Relaxed structures from a DFT study of Bi on As's site at the As core of the 90° Shockley partial in GaAs (F-43m)

They can include metastable forms and reference structures, such as a clean host or a free molecule. Learned potentials proposed many of the starting structures, and made any amorphous part.

The defect in the dipole's cell (As287BiGa288, charge -1, net moment 1 μB), relaxed in r2SCAN:
576
Lattice="19.6274 -19.6999 0.0151 21.968 19.6999 -0.0305 0 0 16.0337" pbc="T T T"
As 20.425 -16.829 0.013
Ga 22.716 -16.003 0.01
As 15.673 -13.536 0.012
Ga 17.993 -12.714 0.012
As 10.978 -10.255 0.019
As 17.963 -10.253 0.006
Ga 20.283 -9.438 0.003
As 20.317 -6.978 0.002
Ga 29.488 -6.274 0.029
Ga 8.593 -6.116 0.014
As 29.524 -3.848 0.025
As 36.208 -3.766 0.003
As 8.502 -3.66 0.015
Ga 3.808 -2.865 0.012
As 18.528 -0.425 -0.007
Ga 1.112 0.413 0.023
Ga 35.893 0.358 0.001
As 35.435 2.815 0.006
As 21.137 2.872 -0.011
As 28.156 2.924 -0.006
Ga 23.467 3.71 -0.01
Ga 37.74 3.702 -0.006
Ga 16.638 3.751 -0.008
As 30.598 6.101 0.018
As 16.708 6.186 -0.003
As 23.578 6.166 -0.009
Ga 19 6.996 -0.01
Ga 25.907 6.984 -0.005
Ga 32.938 6.952 0
As 19.019 9.442 -0.006
As 25.943 9.444 -0.008
Ga 14.425 10.212 0.014
Ga 21.315 10.269 -0.013
Ga 28.271 10.262 0.003
As 21.276 12.722 -0.015
As 28.244 12.726 -0.01
Ga 16.673 13.493 -0.009
Ga 23.578 13.548 -0.017
As 23.471 16.001 -0.023
Ga 18.836 16.807 -0.015
Ga 31.797 -3.021 0.14
As 3.453 -0.415 0.077
Ga 7.909 0.396 0.055
Ga 27.778 0.52 0.071
Ga 30.592 3.61 0.068
As 14.397 12.649 0.052
Ga 13.883 0.617 0.264
As 32.246 -0.658 0.507
Ga 11.64 0.608 1.298
As 12.238 -3.569 1.848
Ga 12.176 -6.05 1.94
As 34.654 -0.522 1.898
Ga 24.292 0.43 1.947
As 10.967 2.929 1.891
Ga 8.701 7.006 1.94
As 16.976 -16.822 2.018
Ga 19.277 -15.99 2.018
As 19.166 -13.536 2.012
As 26.043 -13.511 1.985
Ga 14.466 -12.749 2.018
Ga 21.47 -12.72 2.008
As 14.462 -10.264 2.008
As 21.433 -10.264 2.004
As 28.304 -10.265 1.982
Ga 30.62 -9.525 2.001
Ga 9.815 -9.388 2.026
Ga 16.796 -9.435 2.013
Ga 23.734 -9.439 2.002
As 30.615 -7.105 2.013
As 16.835 -6.966 2.016
As 23.758 -6.987 2.001
As 9.826 -6.896 2.013
Ga 19.171 -6.154 2.008
Ga 26.063 -6.187 1.994
As 5.024 -3.668 2.024
As 19.299 -3.693 2.012
As 26.147 -3.729 1.997
Ga 28.449 -2.951 1.999
Ga 21.635 -2.86 1.997
Ga 35.101 -2.916 2.012
Ga 14.681 -2.811 1.974
As 28.737 -0.486 2.012
As 21.945 -0.409 1.988
Ga 17.494 0.41 2.023
Ga 39.294 0.423 1.989
As 4.235 2.869 1.999
As 17.712 2.868 1.996
As 24.625 2.879 1.988
Ga 34.17 3.554 2.016
Ga 6.489 3.749 1.958
Ga 20.014 3.701 1.996
Ga 26.989 3.713 2.021
Ga 13.21 3.818 1.962
As 34.098 6.064 1.997
As 13.268 6.235 1.994
As 20.124 6.156 1.994
As 27.077 6.172 2.007
Ga 29.437 6.945 2.031
Ga 15.571 6.987 2
Ga 22.431 6.992 1.995
As 15.578 9.421 2.012
As 22.468 9.449 1.994
As 29.461 9.434 2.007
Ga 17.866 10.249 1.998
Ga 24.781 10.279 1.995
As 17.826 12.695 1.997
As 24.757 12.738 1.991
Ga 20.111 13.529 1.991
Ga 27.076 13.572 1.996
As 20.003 15.979 1.982
Ga 22.282 16.818 1.98
As 21.978 19.274 1.989
Ga 32.886 -6.265 2.091
Ga 7.344 -2.792 2.061
As 15.206 -0.402 2.053
Ga 4.651 0.422 2.065
As 31.713 2.75 2.108
As 32.856 -3.836 2.167
As 7.034 -0.339 2.2
Ga 31.022 0.364 2.333
As 11.751 -0.363 3.627
Ga 11.188 -2.751 3.909
Ga 35.826 0.397 3.869
As 14.282 2.866 3.949
Ga 9.856 3.798 3.921
As 9.845 6.229 3.937
As 20.436 -16.825 4.022
Ga 22.727 -15.998 4.021
As 15.68 -13.539 4.017
As 22.616 -13.546 4.013
Ga 17.999 -12.716 4.015
Ga 24.907 -12.725 4.004
As 10.978 -10.263 4.023
As 17.969 -10.258 4.011
As 24.862 -10.278 4.003
Ga 27.158 -9.481 3.991
Ga 13.301 -9.389 4.003
Ga 20.287 -9.441 4.008
As 20.322 -6.984 4.007
As 27.155 -7.048 3.998
As 13.319 -6.899 3.98
Ga 29.466 -6.335 4
Ga 22.634 -6.155 4.003
Ga 15.676 -6.11 4.017
Ga 8.671 -5.999 4.024
As 29.462 -3.92 3.986
As 36.235 -3.753 4.009
As 22.75 -3.699 4
As 15.772 -3.644 4.026
As 8.698 -3.493 4.029
Ga 3.784 -2.876 4.018
Ga 25.063 -2.875 3.998
Ga 18.153 -2.85 4.013
As 3.452 -0.421 4.02
As 25.325 -0.421 3.981
As 38.183 -0.426 3.976
Ga 1.136 0.42 4.003
Ga 14.048 0.393 4.04
Ga 20.85 0.424 4.023
Ga 27.626 0.399 3.954
As 28.14 2.829 4.021
As 35.437 2.843 4.008
As 21.144 2.875 3.999
As 7.572 2.995 3.988
Ga 16.576 3.683 3.993
Ga 23.475 3.71 3.993
Ga 37.753 3.702 3.987
As 16.678 6.137 4
As 23.589 6.172 3.995
Ga 32.939 6.941 4.004
Ga 12.138 7.009 3.999
Ga 18.976 6.966 3.996
Ga 25.915 7.011 4.004
As 12.133 9.433 4.007
As 19.007 9.417 3.996
As 25.962 9.476 3.999
Ga 14.437 10.205 4.022
Ga 21.304 10.256 3.998
Ga 28.298 10.307 4.002
As 14.421 12.634 4.05
As 21.269 12.709 3.994
As 28.304 12.79 3.995
Ga 16.686 13.502 4.006
Ga 23.568 13.539 3.992
As 23.455 15.99 3.986
Ga 18.859 16.82 3.987
As 18.506 -0.406 4.072
Ga 30.575 3.593 4.103
As 30.595 6.088 4.058
Ga 31.681 -3.043 4.178
Ga 8.07 0.607 4.287
As 31.184 -0.637 4.684
Ga 10.308 0.597 5.324
As 28.892 -0.62 5.763
As 34.842 -0.463 5.91
As 10.939 2.92 5.902
As 16.967 -16.823 6.027
Ga 19.273 -15.995 6.027
As 19.162 -13.539 6.023
As 26.042 -13.505 6.022
Ga 14.506 -12.703 6.018
Ga 21.469 -12.722 6.019
As 21.43 -10.266 6.015
As 28.308 -10.262 5.995
As 14.482 -10.234 6.004
Ga 30.61 -9.484 6.021
Ga 9.814 -9.391 6.025
Ga 16.812 -9.424 6.013
Ga 23.732 -9.443 6.005
As 30.606 -7.054 6.026
As 16.849 -6.965 6.007
As 23.755 -6.992 6.007
As 9.824 -6.9 6.025
Ga 19.182 -6.153 6.01
Ga 26.061 -6.199 6.003
Ga 12.171 -6.052 6.004
As 26.134 -3.752 6.003
As 4.999 -3.697 6.014
As 19.308 -3.698 6.005
As 12.224 -3.565 6.001
Ga 28.438 -3.02 5.973
Ga 21.642 -2.864 6.006
Ga 35.09 -2.928 6
Ga 7.305 -2.811 6.013
As 21.966 -0.415 6.014
Ga 24.28 0.441 5.997
Ga 39.312 0.424 5.97
As 4.231 2.876 6.015
As 17.687 2.865 6.004
As 24.612 2.887 6.001
Ga 13.23 3.706 5.965
Ga 20.003 3.692 5.998
Ga 26.971 3.708 5.992
Ga 34.246 3.686 6.026
Ga 6.496 3.754 6.017
As 13.258 6.153 5.984
As 20.115 6.151 6.001
As 27.07 6.17 6.005
As 34.153 6.152 6.009
Ga 8.708 7 5.957
Ga 15.553 6.958 6.005
Ga 22.426 6.983 5.997
Ga 29.419 6.974 6.03
As 15.575 9.399 6.019
As 22.463 9.441 6
As 29.453 9.453 6.012
Ga 17.866 10.227 6.001
Ga 24.774 10.273 6
As 17.838 12.672 5.997
As 24.745 12.728 5.996
Ga 20.117 13.53 6
Ga 27.064 13.55 5.993
As 20.014 15.983 5.992
Ga 22.294 16.826 5.996
As 22.021 19.287 5.994
Ga 32.903 -6.283 6.066
As 32.875 -3.852 6.121
Ga 14.634 -2.782 6.052
As 6.753 -0.402 6.094
Ga 4.474 0.413 6.059
Ga 17.308 0.42 6.066
As 31.916 2.814 6.118
As 14.919 -0.332 6.192
Ga 32.596 0.426 6.371
As 10.198 -0.389 7.633
Ga 10.812 -2.775 7.91
As 25.493 -0.414 7.926
Ga 27.895 0.42 7.864
Ga 35.934 0.379 7.9
Ga 9.87 3.767 7.921
As 20.434 -16.825 8.035
Ga 22.722 -15.996 8.03
As 15.677 -13.532 8.028
As 22.623 -13.539 8.023
Ga 17.998 -12.711 8.028
Ga 24.904 -12.68 8.013
As 10.977 -10.249 8.034
As 17.967 -10.25 8.023
As 24.877 -10.236 8.011
Ga 13.311 -9.415 8.012
Ga 20.286 -9.434 8.019
Ga 27.182 -9.439 7.998
As 20.321 -6.975 8.018
As 27.201 -6.991 8.008
As 13.35 -6.942 7.987
Ga 22.639 -6.151 8.013
Ga 29.508 -6.205 8.024
Ga 8.593 -6.114 8.031
Ga 15.698 -6.14 8.014
As 36.232 -3.792 7.99
As 8.502 -3.658 8.032
As 15.824 -3.684 8.008
As 22.762 -3.691 8.01
As 29.564 -3.748 8.018
Ga 3.812 -2.866 8.035
Ga 18.182 -2.868 8.012
Ga 25.083 -2.857 7.998
As 18.516 -0.423 8.01
As 38.239 -0.435 7.982
Ga 20.831 0.426 7.992
As 35.447 2.822 8.019
As 7.627 2.876 7.997
As 21.132 2.875 8.005
As 28.181 2.865 7.966
As 14.357 2.996 8.003
Ga 23.462 3.714 8
Ga 37.756 3.708 8.009
Ga 16.637 3.752 8.01
As 30.599 6.111 8.026
As 9.839 6.201 7.956
As 16.707 6.186 8.013
As 23.575 6.17 8.005
Ga 12.138 6.972 7.983
Ga 18.999 6.996 8.008
Ga 25.902 6.996 8.003
Ga 32.938 6.96 8.01
As 12.135 9.4 7.99
As 19.019 9.442 8.012
As 25.939 9.453 8.005
Ga 14.431 10.198 8.023
Ga 21.316 10.268 8.006
Ga 28.269 10.266 8.017
As 21.279 12.721 8.006
As 28.244 12.729 8.006
Ga 16.689 13.468 7.996
Ga 23.58 13.548 8.005
As 23.475 16 8.001
Ga 18.853 16.801 7.995
As 3.467 -0.415 8.107
Ga 1.134 0.418 8.06
Ga 7.909 0.396 8.074
Ga 30.59 3.625 8.061
As 14.41 12.633 8.054
Ga 31.88 -3.026 8.181
Ga 13.882 0.615 8.283
As 32.449 -0.635 8.646
Ga 11.64 0.607 9.317
As 34.708 -0.616 9.769
As 12.238 -3.568 9.866
As 28.79 -0.463 9.915
Ga 24.299 0.43 9.929
As 10.967 2.928 9.908
As 16.979 -16.818 10.035
Ga 19.283 -15.987 10.038
As 19.167 -13.534 10.03
As 26.043 -13.51 10.002
Ga 14.468 -12.745 10.032
Ga 21.472 -12.716 10.025
As 14.463 -10.261 10.024
As 21.437 -10.261 10.02
As 28.303 -10.264 9.997
Ga 30.616 -9.525 10.004
Ga 9.815 -9.386 10.042
Ga 16.797 -9.434 10.028
Ga 23.739 -9.434 10.019
As 30.611 -7.103 10.004
As 16.835 -6.965 10.032
As 23.767 -6.981 10.015
As 9.826 -6.895 10.03
Ga 19.171 -6.153 10.023
Ga 26.074 -6.174 10.01
Ga 12.176 -6.049 9.957
As 5.026 -3.67 10.046
As 19.299 -3.693 10.026
As 26.169 -3.716 10.001
Ga 35.113 -3.034 10.01
Ga 21.635 -2.857 10.009
Ga 28.474 -2.926 10.02
Ga 14.68 -2.81 9.992
As 21.948 -0.408 9.987
Ga 17.492 0.412 10.043
Ga 39.276 0.428 10.004
As 4.237 2.87 10.019
As 17.711 2.87 10.014
As 24.628 2.879 9.989
Ga 34.156 3.572 10.015
Ga 20.013 3.703 10.014
Ga 26.995 3.706 9.982
Ga 6.49 3.75 9.976
Ga 13.209 3.816 9.98
As 34.098 6.075 10.007
As 13.269 6.234 10.01
As 20.123 6.158 10.013
As 27.078 6.169 9.996
Ga 8.701 7.005 9.956
Ga 15.572 6.984 10.017
Ga 22.431 6.992 10.012
Ga 29.434 6.952 10.039
As 15.579 9.418 10.029
As 22.467 9.449 10.013
As 29.46 9.438 10.021
Ga 17.866 10.246 10.017
Ga 24.782 10.278 10.013
As 17.826 12.692 10.018
As 24.758 12.737 10.012
Ga 20.111 13.527 10.01
Ga 27.077 13.57 10.016
As 20.002 15.978 10.003
Ga 22.281 16.818 10.001
As 21.964 19.275 10.01
Ga 32.898 -6.327 10.098
Ga 7.346 -2.792 10.081
As 15.205 -0.401 10.073
Ga 4.659 0.422 10.091
As 31.705 2.786 10.108
As 32.872 -3.906 10.189
As 7.039 -0.339 10.222
Ga 31.059 0.402 10.338
As 11.752 -0.363 11.646
Ga 27.606 0.469 11.811
Ga 11.189 -2.751 11.927
As 38.08 -0.431 11.944
Ga 35.694 0.403 11.937
Ga 9.856 3.798 11.938
As 20.436 -16.826 12.04
Ga 22.727 -15.998 12.039
As 15.669 -13.547 12.032
As 22.614 -13.547 12.03
Ga 17.992 -12.722 12.031
Ga 24.906 -12.726 12.021
As 10.978 -10.261 12.039
As 17.966 -10.262 12.027
As 24.862 -10.28 12.019
Ga 27.158 -9.482 12.007
Ga 13.301 -9.388 12.02
Ga 20.284 -9.444 12.024
As 20.321 -6.985 12.021
As 27.158 -7.048 12.013
As 13.32 -6.899 11.997
Ga 29.476 -6.349 12.004
Ga 22.634 -6.155 12.015
Ga 15.677 -6.11 12.034
Ga 8.672 -6.001 12.042
As 29.486 -3.94 11.988
As 22.756 -3.697 12.009
As 15.774 -3.644 12.043
As 8.699 -3.494 12.047
Ga 3.782 -2.877 12.037
Ga 25.073 -2.872 11.998
Ga 18.156 -2.849 12.028
As 3.443 -0.422 12.038
As 25.328 -0.413 11.961
Ga 1.123 0.418 12.023
Ga 20.862 0.422 12.032
As 14.282 2.867 11.968
As 21.149 2.874 12.012
As 28.128 2.876 12
As 35.405 2.85 12.011
As 7.573 2.995 12.005
Ga 16.576 3.684 12.012
Ga 23.481 3.707 12
Ga 37.743 3.692 12
As 16.678 6.139 12.021
As 9.844 6.228 11.952
As 23.592 6.169 12.009
Ga 32.938 6.944 12.021
Ga 12.135 7.011 12.012
Ga 18.976 6.967 12.017
Ga 25.922 6.996 12.009
As 12.128 9.435 12.016
As 19.005 9.42 12.019
As 25.966 9.465 12.012
Ga 14.436 10.192 12.042
Ga 21.302 10.255 12.017
Ga 28.299 10.303 12.02
As 21.265 12.71 12.016
As 28.305 12.786 12.013
Ga 16.679 13.491 12.029
Ga 23.566 13.536 12.012
As 23.453 15.989 12.007
Ga 18.841 16.816 12
As 36.221 -3.76 12.051
As 18.515 -0.406 12.086
Ga 14.05 0.394 12.059
Ga 30.565 3.616 12.109
As 30.591 6.103 12.069
As 14.418 12.617 12.077
Ga 31.715 -3.068 12.18
Ga 8.074 0.607 12.306
As 31.354 -0.651 12.547
Ga 10.31 0.599 13.343
Bi 28.922 -0.574 13.856
As 10.94 2.922 13.919
As 16.949 -16.828 14.04
Ga 19.261 -16.004 14.041
As 19.152 -13.547 14.039
As 26.04 -13.509 14.038
Ga 14.501 -12.708 14.037
Ga 21.46 -12.732 14.035
As 21.419 -10.277 14.031
As 28.304 -10.267 14.011
As 14.48 -10.238 14.021
Ga 23.72 -9.459 14.021
Ga 30.608 -9.491 14.035
Ga 9.816 -9.395 14.044
Ga 16.811 -9.427 14.03
As 30.598 -7.067 14.044
As 16.85 -6.967 14.023
As 23.735 -7.012 14.022
As 9.826 -6.903 14.043
Ga 19.183 -6.154 14.024
Ga 26.037 -6.23 14.018
Ga 12.172 -6.053 14.022
As 26.095 -3.788 14.013
As 4.999 -3.7 14.03
As 19.312 -3.698 14.019
As 12.226 -3.566 14.019
Ga 28.418 -3.18 14.006
Ga 21.648 -2.865 14.017
Ga 35.064 -2.922 14.045
Ga 7.305 -2.812 14.029
As 34.812 -0.46 14.008
As 21.981 -0.417 14.024
Ga 24.298 0.445 13.997
Ga 39.232 0.414 13.974
As 4.231 2.874 14.031
As 17.692 2.865 14.021
As 24.612 2.888 14.016
Ga 13.23 3.711 13.982
Ga 20.009 3.689 14.014
Ga 26.966 3.705 14.005
Ga 6.495 3.752 14.033
As 20.119 6.149 14.018
As 34.147 6.145 14.026
As 13.256 6.159 14.001
As 27.072 6.167 14.022
Ga 8.705 6.996 13.973
Ga 15.552 6.961 14.026
Ga 22.431 6.979 14.014
As 15.57 9.401 14.045
As 22.465 9.437 14.017
As 29.454 9.45 14.032
Ga 17.861 10.233 14.023
Ga 24.779 10.263 14.016
As 17.827 12.68 14.027
As 24.747 12.72 14.013
Ga 20.107 13.535 14.017
Ga 27.064 13.547 14.01
As 19.998 15.991 14.011
Ga 22.28 16.828 14.009
As 21.967 19.286 13.992
Ga 32.893 -6.29 14.089
As 32.856 -3.865 14.149
Ga 14.637 -2.782 14.069
As 6.752 -0.403 14.109
Ga 4.473 0.411 14.072
Ga 17.318 0.419 14.083
As 31.883 2.817 14.123
Ga 34.219 3.676 14.054
Ga 29.421 6.971 14.053
As 14.926 -0.332 14.21
Ga 32.533 0.426 14.366
As 10.198 -0.39 15.65
Ga 10.813 -2.776 15.926
Ga 9.87 3.769 15.938
As 22.615 -13.547 16.039
Ga 24.897 -12.692 16.03
As 24.864 -10.252 16.029
Ga 27.167 -9.46 16.016
Ga 13.311 -9.418 16.03
As 27.176 -7.021 16.025
As 13.351 -6.944 16.004
Ga 22.634 -6.156 16.031
Ga 15.7 -6.141 16.03
As 15.828 -3.685 16.024
As 22.755 -3.694 16.028
Ga 18.187 -2.869 16.028
Ga 25.079 -2.873 16.023
As 25.452 -0.415 15.966
As 38.214 -0.433 16.016
Ga 20.848 0.422 16.009
As 7.628 2.876 16.013
As 14.357 2.998 16.018
As 9.838 6.202 15.973
Ga 12.137 6.977 16.002
As 12.132 9.406 16.012
